With r2SCAN meta-GGA, we obtain for IrCa3N3 (P63/m, No. 176) an interband contribution to ε2 at 3 eV of 1.3 and an interband contribution to ε2 at 5 eV of 5.3.